Calculated properties

polar orthorhombic (Pca21) Hf0.5Zr0.5O2, (101) film at -3% biaxial strain, one quasi-random Hf16Zr16O64 cell, uniform polarization reversal with oxygen crossing the cation planes, through Pbcm | LDA (remark: the same calculation in r2SCAN+rVV10 missed its lab check; real films switch at far lower fields) | ideal coercive field from the steepest point of the switching energy profile, forward 15.1 MV/cm | backward-switching intrinsic E$_c$, from the steepest gradient of the energy–polarization path 15.1 MV/cm
ZrO$_2$ in the polar orthorhombic phase (space group Pca2_1, No. 29) with uncompensated V_O on 3.12% of O sites, (111) orientation, +2% equibiaxial strain, Zr$_{32}$O$_{62}$ simulation cell, homogeneous switching through the tetragonal (T) phase | r2SCAN (remark: the same calculation in r2SCAN+rVV10 missed its lab check; real films switch at far lower fields) | ideal coercive field from the steepest point of the switching energy profile, forward 8.6 MV/cm | backward-switching intrinsic E$_c$, from the steepest gradient of the energy–polarization path 7.7 MV/cm
polar Pca2₁ phase of HfO$_2$ with 6.25 cat.% La and compensating vacancies on 1.56% of O sites, -1% biaxially strained (001) film, disorder represented by a single Hf$_{30}$La$_2$O$_{63}$ SQS, concerted polarization flip along the tetragonal pathway | r2SCAN (remark: the same calculation in r2SCAN+rVV10 missed its lab check; the tetragonal structure is distorted; real films switch at far lower fields) | ideal coercive field from the steepest point of the switching energy profile, forward 20.6 MV/cm | backward-switching intrinsic E$_c$, from the steepest gradient of the energy–polarization path 8.7 MV/cm
polar orthorhombic HfO$_2$ with Ce substituting for 6.25% of the cations, +3% biaxially strained (001) film, disorder represented by a single Hf$_{30}$Ce$_2$O$_{64}$ SQS, concerted polarization flip, polar and spacer layers exchanging roles | LDA (remark: the same calculation in r2SCAN+rVV10 missed its lab check; real films switch at far lower fields) | ideal coercive field from the steepest point of the switching energy profile, forward 28.6 MV/cm | backward-switching intrinsic E$_c$, from the steepest gradient of the energy–polarization path 29.5 MV/cm
polar orthorhombic Hf$_{0.25}$Zr$_{0.75}$O$_2$ with Si substituting for 6.25% of the cations, σ = 0, Zr$_{23}$Hf$_7$Si$_2$O$_{64}$ SQS (one configuration), homogeneous P reversal through P4_2/nmc | r2SCAN+rVV10 (remark: this method missed its lab check; a more distorted form of the stress-free polar phase is lower; the path passes a structure below both polar states; real films switch at far lower fields) | ideal coercive field from the steepest point of the switching energy profile, forward 11.5 MV/cm | backward-switching intrinsic E$_c$, from the steepest gradient of the energy–polarization path 10.1 MV/cm
wurtzite-structure AlN containing 4.17 at.% indium and 4.17 at.% gadolinium relative to total cations, zero external stress, single Al$_{44}$In$_2$Gd$_2$N$_{48}$ SQS cell, concerted ferroelectric switching via layered hexagonal geometry | r2SCAN (remark: the same calculation in r2SCAN+rVV10 missed its lab check; real films switch at far lower fields) | ideal coercive field from the steepest point of the switching energy profile, forward 32.6 MV/cm | backward-switching intrinsic E$_c$, from the steepest gradient of the energy–polarization path 32.0 MV/cm
polar orthorhombic (Pca21) Hf0.5Zr0.5O2 with Sr on 3.12% of the cation sites and compensating vacancies on 1.56% of the O sites, (111) film at +1% biaxial strain, one quasi-random Zr16Hf15SrO63 cell, uniform polarization reversal through the tetragonal structure | PBEsol (remark: the same calculation in r2SCAN+rVV10 missed its lab check; real films switch at far lower fields) | ideal coercive field from the steepest point of the switching energy profile, forward 10.2 MV/cm | backward-switching intrinsic E$_c$, from the steepest gradient of the energy–polarization path 7.7 MV/cm
wurtzite AlN with Mg on 16.7% of the cation sites and Hf on 16.7% of the cation sites, (0001) film at 0% biaxial strain, one quasi-random Al32Mg8Hf8N48 cell, uniform polarization reversal through the layered hexagonal structure | PBEsol (remark: the same calculation in r2SCAN+rVV10 missed its lab check; real films switch at far lower fields) | ideal coercive field from the steepest point of the switching energy profile, forward 21.4 MV/cm | backward-switching intrinsic E$_c$, from the steepest gradient of the energy–polarization path 21.0 MV/cm
polar orthorhombic (Pca21) HfO2 with In on 6.25% of the cation sites and compensating vacancies on 1.56% of the O sites, (001) film at +2% biaxial strain, one quasi-random Hf30In2O63 cell, uniform polarization reversal with oxygen crossing the cation planes, through Pbcm | r2SCAN (remark: the same calculation in r2SCAN+rVV10 missed its lab check; real films switch at far lower fields) | ideal coercive field from the steepest point of the switching energy profile, forward 20.5 MV/cm | backward-switching intrinsic E$_c$, from the steepest gradient of the energy–polarization path 18.1 MV/cm
wurtzite-structure GaN containing 12.5 at.% lithium and 25 at.% silicon relative to total cations, zero external stress, single Ga$_{30}$Si$_{12}$Li$_6$N$_{48}$ SQS cell, concerted ferroelectric switching via layered hexagonal geometry | r2SCAN+rVV10 (remark: this method missed its lab check; real films switch at far lower fields) | ideal coercive field from the steepest point of the switching energy profile, forward 45.0 MV/cm | backward-switching intrinsic E$_c$, from the steepest gradient of the energy–polarization path 51.2 MV/cm
polar Pca2₁ phase of Hf$_{0.5}$Zr$_{0.5}$O$_2$ with 6.25 cat.% Mg and compensating vacancies on 3.12% of O sites, +2% biaxially strained (111) film, disorder represented by a single Hf$_{15}$Zr$_{15}$Mg$_2$O$_{62}$ SQS, concerted polarization flip along the tetragonal pathway | r2SCAN+rVV10 (remark: this method missed its lab check; the tetragonal structure is distorted; real films switch at far lower fields) | ideal coercive field from the steepest point of the switching energy profile, forward 7.5 MV/cm | backward-switching intrinsic E$_c$, from the steepest gradient of the energy–polarization path 8.7 MV/cm
Si/Sn co-substituted Pca2₁ HfO$_2$ (Si on 3.12% of cation sites, Sn on 3.12% of cation sites), σ = 0, Hf$_{30}$SiSnO$_{64}$ SQS (one configuration), homogeneous P reversal through P4_2/nmc | r2SCAN (remark: the same calculation in r2SCAN+rVV10 missed its lab check; the tetragonal structure is distorted; real films switch at far lower fields) | ideal coercive field from the steepest point of the switching energy profile, forward 11.9 MV/cm | backward-switching intrinsic E$_c$, from the steepest gradient of the energy–polarization path 13.1 MV/cm
wurtzite Al0.75Sc0.25N with Zn on 8.33% of the cation sites and Zr on 8.33% of the cation sites, stress-free, one quasi-random Al28Sc12Zr4Zn4N48 cell, uniform polarization reversal through the layered hexagonal structure | PBEsol (remark: the same calculation in r2SCAN+rVV10 missed its lab check; real films switch at far lower fields) | ideal coercive field from the steepest point of the switching energy profile, forward 8.0 MV/cm | backward-switching intrinsic E$_c$, from the steepest gradient of the energy–polarization path 7.7 MV/cm
wurtzite-structure AlN containing 16.7 at.% magnesium and 16.7 at.% zirconium relative to total cations, -1% biaxially strained (0001) film, disorder represented by a single Al$_{32}$Mg$_8$Zr$_8$N$_{48}$ SQS, concerted polarization flip through the flat-layered hexagonal structure | LDA (remark: the same calculation in r2SCAN+rVV10 missed its lab check; real films switch at far lower fields) | ideal coercive field from the steepest point of the switching energy profile, forward 26.1 MV/cm | backward-switching intrinsic E$_c$, from the steepest gradient of the energy–polarization path 25.3 MV/cm
polar orthorhombic (Pca21) ZrO2 with Ti on 12.5% of the cation sites, (111) film at -2% biaxial strain, one quasi-random Zr28Ti4O64 cell, uniform polarization reversal with the polar and spacer layers swapping roles | LDA (remark: the same calculation in r2SCAN+rVV10 missed its lab check; real films switch at far lower fields) | ideal coercive field from the steepest point of the switching energy profile, forward 9.7 MV/cm | backward-switching intrinsic E$_c$, from the steepest gradient of the energy–polarization path 7.5 MV/cm
wurtzite Zn0.67Mg0.33O with Ce on 2.08% of the cation sites and compensating vacancies on 2.08% of the cation sites, stress-free, one quasi-random Zn30Mg16CeO48 cell, uniform polarization reversal through the layered hexagonal structure | LDA (remark: the same calculation in r2SCAN+rVV10 missed its lab check; probably an upper bound; real films switch at far lower fields) | ideal coercive field from the steepest point of the switching energy profile, forward 14.4 MV/cm | backward-switching intrinsic E$_c$, from the steepest gradient of the energy–polarization path 11.3 MV/cm